Simulation summary

Q: What does rev-vdW-DF2 give for a cycloocta-1,5-diene adlayer on Rh(100) (1.82 nm² cell, cod: 1,5-cyclooctadiene)?
A: The work function for an areal density of 0.6 adsorbates per nm² is 4.70 eV, the mean Bader partial charge summed over each adsorbate, at 0.6 adsorbates per square nanometer is -0.12 e, the work function for an areal density of 1.1 adsorbates per nm² is 4.24 eV, the mean Bader partial charge summed over each adsorbate, at 1.1 adsorbates per square nanometer is -0.18 e, the work function for an areal density of 1.7 adsorbates per nm² is 3.81 eV and the mean Bader partial charge summed over each adsorbate, at 1.7 adsorbates per square nanometer is -0.25 e.